Simulation summary

At the r2SCAN meta-GGA level, ZrGeTe (space group P4/nmm) shows a net spin moment of 0.00 Bohr magnetons per atom.